Computed values

Task: estimate the PW6B95-D3(BJ)//ωB97X-D3(BJ) result for the protonolysis reaction TaF5(g) + CH3CH2OH(g) → Ta(CH3CH2O)F4(g) + HF(g) (remark: the same calculation in ωB97M-V missed its lab check on transition metals' reaction enthalpies).
Answer: reaction enthalpy at 298 K 1.1 kJ/mol

Q: What does r2SCAN+rVV10//rev-vdW-DF2 give for the reaction HCl* + O* → OH* + Cl* on Al/Cu-terminated θ-CuAl2(101) (remark: not checked against measurements)?
A: The reaction energy (each species adsorbed separately) is -1.12 eV.